bare W(110) against amorphous Si₃N₄ having 4.3 NH₂ and 4.3 NH sites per nm², initial uptake of MoOF4 after the inhibitor acetylacetone (enol) (100 Pa; a layer with a one-molecule gap in each cell wherever it stays), p_precursor = 10 Pa / transition-state theory on optB88-vdW//r2SCAN+rVV10 (no better than guessing on published processes) (remark: r2SCAN+rVV10 missed its lab check on sticking probabilities; first steps on ideal surfaces, not a film's selectivity; one patch of a glass that a learned potential made; the slab has a lower form; this approach missed its lab check on selectivity; uptake on W(110) may be too high) / decadic logarithm of the uptake rate ratio r(W(110))/r(Si₃N₄) at 250 °C 9.7 / decadic logarithm of the uptake rate ratio r(W(110))/r(Si₃N₄) at 400 °C 8.5 / decadic logarithm of the uptake rate ratio r(W(110))/r(Si₃N₄) at 550 °C 7.7